Computed values

[r2SCAN+rVV10] Ga1 Na1 Se1 Te1 (Cc): mean Bader charge (Na) = 0.85 e, mean Bader charge (Ga) = 0.92 e, mean Bader charge (Te) = -0.80 e, mean Bader charge (Se) = -0.97 e
[DFT-r2SCAN] intermetallic V₄Cr₃Rh (P4/mmm): mean Bader charge (V) = 0.65 e, mean Bader charge (Cr) = -0.29 e, mean Bader charge (Rh) = -1.74 e
[r2SCAN+U] K2HgPu3O12 (P-1): mean Bader charge (K) = 0.91 e, mean Bader charge (Hg) = 1.09 e, mean Bader charge (Pu) = 2.78 e, mean Bader charge (O) = -0.94 e
[r2SCAN+rVV10] Cd5 S1 Se4 (P3m1): mean Bader charge (Cd) = 0.84 e, mean Bader charge (Se) = -0.82 e, mean Bader charge (S) = -0.94 e
[r2SCAN+rVV10] rubidium lead indium telluride (RbPbInTe₃) (Cmcm): mean Bader charge (Rb) = 0.80 e, mean Bader charge (Pb) = 0.78 e, mean Bader charge (In) = 0.75 e, mean Bader charge (Te) = -0.78 e
[DFT-r2SCAN] intermetallic Cu₃Ag₄ (I4/mmm): mean Bader charge (Cu) = 0.07 e, mean Bader charge (Ag) = -0.05 e
[r2SCAN+U] Fe2 O18 Se6 Zn3 (P2₁/c): mean Bader charge (Zn) = 1.41 e, mean Bader charge (Fe) = 1.98 e, mean Bader charge (Se) = 2.10 e, mean Bader charge (O) = -1.16 e
[DFT-r2SCAN] palladium silver germanide (Pd₁₄AgGe) (Amm2): mean Bader charge (Pd) = -0.04 e, mean Bader charge (Ag) = 0.14 e, mean Bader charge (Ge) = 0.47 e